Computed values

At the rSCAN level, Al4As3P (Pm-3m, no. 221) shows an energy relative to the composition-weighted average of AlAs and AlP in their Fm-3m forms of 13.69 meV per atom.